- TaIr2In in I4/mmm, #139: PBEsol bulk modulus B_0 259 GPa
- ZrTi5Zn2In4 in I4mm, #107: PBEsol bulk modulus B_0 112 GPa
- Rb4CdP2 in R-3m: PET-MAD-S 1.6 (machine-learned potential) bulk modulus B_0 15 GPa
- HfNbTi2C4 in Cmmm, #65: PET-MAD-S 1.6 (machine-learned potential) bulk modulus B_0 249 GPa
- La3Bi2Se in Immm, #71: PBEsol bulk modulus B_0 59 GPa
- RbErTe2 in R-3m, #166: MACE-MPA-0 (machine-learned potential) bulk modulus B_0 26 GPa
- Ti3AgN2 in P63/mmc, #194: MACE-MPA-0 (machine-learned potential) bulk modulus B_0 159 GPa
- YAgS2 in C2: PBEsol bulk modulus B_0 76 GPa
- HfThI8 in I-4m2, #119: PBEsol bulk modulus B_0 32 GPa
- Mg2Cu2Al in Immm, #71: MACE-MPA-0 (machine-learned potential) bulk modulus B_0 69 GPa
- Cs3KH4O4 in P1, #1: SevenNet-0 (machine-learned potential) bulk modulus B_0 21 GPa
- Cd3Hg3Se2Te4 in C222, #21: PBEsol bulk modulus B_0 44 GPa
- NbV2Au3 in P4/mmm, #123: MACE-MPA-0 (machine-learned potential) bulk modulus B_0 163 GPa
- BaMgAsCl in P4/nmm, #129: PBEsol bulk modulus B_0 38 GPa
- Zn2SeTe in P3m1, #156: Stillinger-Weber (force field) bulk modulus B_0 72 GPa
- Mg2Sc2Ni in I4/mmm, #139: MACE-MPA-0 (machine-learned potential) bulk modulus B_0 56 GPa
- HfCo2B2 in I4/mmm, #139: HSE06 bulk modulus B_0 260 GPa
- ScGa5N6 in Cm, #8: PBEsol bulk modulus B_0 178 GPa
- Cd3ZnSeTe3 in R3m, #160: PBEsol bulk modulus B_0 45 GPa
- CdAlNO in Pmc21, #26: MACE-MPA-0 (machine-learned potential) bulk modulus B_0 125 GPa
- AgIn2Au in I4mm, #107: PBEsol bulk modulus B_0 68 GPa
- Mn2Al2Ge in P-3m1, #164: PBEsol bulk modulus B_0 128 GPa
- Pd2AgAl in P4/mmm, #123: r2SCAN bulk modulus B_0 148 GPa
- Hf2SiGeO8 in I-4m2, #119: PBEsol bulk modulus B_0 225 GPa
- HfTi2AlB in P4/mmm: PET-OMat-S (machine-learned potential) bulk modulus B_0 128 GPa
- Ca2Al2In in Immm: PET-MAD-S 1.6 (machine-learned potential) bulk modulus B_0 43 GPa
- RbNa2CuO2 in I4/mmm, #139: AM05 bulk modulus B_0 41 GPa
- TiCo3Zn2 in P4/mmm, #123: HSE06 bulk modulus B_0 181 GPa
- BaMg2O3 in Immm: PET-OMAD-S (machine-learned potential) bulk modulus B_0 112 GPa
- Sr2SiO4 in I4/mmm: PBEsol bulk modulus B_0 141 GPa
- PtPd2Al in P4/mmm, #123: PET-MAD-S 1.6 (machine-learned potential) bulk modulus B_0 181 GPa
- Pb4SSe2Te in R3m: PET-MAD-S 1.6 (machine-learned potential) bulk modulus B_0 47 GPa